First-principles data

amorphous InGaZnO4 of low density (5.24 g/cm³), O atom (neighbours Zn at 1.99 Å (which has 4 O), In at 2.14 Å (4 O), In at 2.16 Å (4 O), In at 2.38 Å (6 O); 2.74 Å from the defect) at an O vacancy (charge +1; the missing O was bonded to 2 In and 2 Zn; nearest metals In at 2.2 Å, Zn at 2.4 Å, In at 2.5 Å, Zn at 2.6 Å and Ga at 3.7 Å) by DFT (r2SCAN) (remark: not checked against measurements; a learned potential made the glass; this form is never the stable one in HSE06) → ¹⁷O isotropic hyperfine coupling constant -63.8 MHz, smallest-magnitude ¹⁷O A-tensor principal component -55.3 MHz, intermediate-magnitude principal value of the ¹⁷O hyperfine tensor -55.5 MHz, oxygen-17 principal hyperfine parameter A of largest magnitude -80.5 MHz
the gas-phase dissociative ionization e⁻ + ZrCl4(OMe2) → ZrCl4 + Me2O⁺ + 2 e⁻ by r2SCAN-D4//ωB97X-D3(BJ) (remark: not checked against measurements) → thermochemical threshold at 0 K 10.15 eV
bare Cu(111) vs. a-SiO₂ (4.1 OH/nm²), initial uptake of trichloro(cyclopentadienyl)hafnium after the inhibitor acetylacetone (enol) (100 Pa; a full layer wherever it stays), partial pressure of the precursor: 10 Pa by transition-state theory on rev-vdW-DF2//r2SCAN+rVV10 (no better than guessing on published processes) (remark: this method missed its lab check on sticking probabilities; first steps on ideal surfaces, not a film's selectivity; one patch of a glass that a learned potential made; the limits are for a further step that takes 1 s or no time; the slab has a lower form; this approach missed its lab check on selectivity; uptake on Cu(111) is rough; uptake on SiO2 may be too low) → lower bound on log10 of the ratio of uptake rates, Cu(111) to SiO₂, at 150 °C -7.4, lower bound on log10 of the ratio of uptake rates, Cu(111) to SiO₂, at 250 °C -8.1, lower bound on log10 of the ratio of uptake rates, Cu(111) to SiO₂, at 350 °C -8.6, upper limit of log10(R_Cu(111)/R_SiO₂) for uptake at 150 °C 2.1, upper limit of log10(R_Cu(111)/R_SiO₂) for uptake at 250 °C 2.4, upper limit of log10(R_Cu(111)/R_SiO₂) for uptake at 350 °C 2.3
isolated slab with 6 metal-atom layers built from bulk antipolar Pbca Hf₀.₅Zr₀.₅O₂ in the (001) orientation, indexed on a 10.0 × 5.2 × 5.1 Å cell, Hf and Zr in alternate planes, in-plane lattice relaxed, with areas as cut, bare by r2SCAN+rVV10 (remark: this method missed its lab check) → percent change in the distance between cation planes 1 and 2 with respect to the bulk (counting inward from each surface and averaging the two) -1.3 %, percent change in the distance between cation planes 2 and 3 with respect to the bulk (counting inward from each surface and averaging the two) 0.3 %, percent change in the distance between cation planes 3 and 4 with respect to the bulk (counting inward from each surface and averaging the two) 0.1 %
CH2CCH2 adsorbed on Mo(111) by r2SCAN+rVV10//rev-vdW-DF2 (remark: the same calculation in rev-vdW-DF2 missed its lab check on binding energies) → adsorption Gibbs free energy ΔG_ads(T, p) at T = 200 °C and p = 10 Pa, harmonic approximation -1.64 eV, adsorption Gibbs free energy ΔG_ads(T, p) at T = 300 °C and p = 10 Pa, harmonic approximation -1.38 eV, adsorption Gibbs free energy ΔG_ads(T, p) at T = 400 °C and p = 10 Pa, harmonic approximation -1.11 eV
(2×2)-O_fcc/Ir(111) at θ_O = 0.25, reacted GeH4 (split into GeH2 (on Ir) and 2 × H (on Ir)), surface coverage 0.98 nm⁻² by r2SCAN on r2SCAN+rVV10 geometries (remark: other products may be lower) → work function after adsorption 5.41 eV
a-SiO_x with x = 1.5 (simulation cell: Si₄₄O₆₆), reaction Si-Si + NH3 → Si-NH2 + H-Si of one molecule with one Si-Si bond, at one 2.34 Å bond picked as typical, with the attacked Si bonded to 2 O and 2 Si, and the leaving Si to 4 Si at angles of 96°, 97° and 104° to the bond by rev-vdW-DF2 on r2SCAN+rVV10 geometries (remark: not checked against measurements; the glass is a bond-switching model; other bonds change too) → initial-state energy (molecule next to the bond) referenced to the free gas and the bare glass -0.62 eV
metal-ferroelectric-metal stack of (111)-oriented Pca2_1 HfO₂ and Rh(111) electrodes at zero bias, thickness 6 cation planes, fcc-Rh strained in plane to the ferroelectric, atomically sharp interfaces, monodomain, polarization with respect to the cubic fluorite phase by RPBE on r2SCAN+rVV10 geometries (remark: not checked against measurements) → electric field across the film thickness (negative when opposing the polarisation) 0.6 MV/cm
clean monoclinic HfO₂(001) substrate after CH₄ adsorption, non-dissociative adsorption, θ = 0.95 nm⁻² by RPBE-D3//r2SCAN+rVV10 (remark: the surface is metastable, as it has a lower form) → adsorption energy, negative when adsorption is favourable -0.15 eV
amorphous In-Ga-Zn oxide (In:Ga:Zn = 1:1:4), Ga atom (bonded to 4 O at 1.81 to 1.96 Å), defect-free, quenched sample 4 by LAK on r2SCAN geometries (remark: such values missed their lab check; a learned potential made the glass) → ⁷¹Ga QCC (C_Q) -24.2 MHz
Ge (Fd-3m) with Sb on 3.12% of the Ge sites (1.4×10²¹ cm⁻³), periodic array of neutral dopants, at the undoped r2SCAN lattice, no spin-orbit coupling, conduction band edge taken at L by DFT (r2SCAN) (remark: not checked against measurements) → shift with doping of the lowest-lying state of the split conduction band minimum (CBM) -0.129 eV, spectral weight (split conduction band edge, lowest level) 25 %, energy shift on doping of the second-lowest component of the split conduction band minimum -0.073 eV, spectral weight (split conduction band edge, 2nd-lowest level) 75 %
cubic BAs, Sb_B, net charge 0 e by DFT (r2SCAN) (remark: such values missed their lab check) → initial-state As 3d BE shift vs. the perfect crystal (avg. of 3 atoms, 2.5 Å from defect center) 0.21 eV, initial-state ΔBE(As 3d) vs. defect-free crystal (single atom at r = 2.7 Å from defect center) -0.54 eV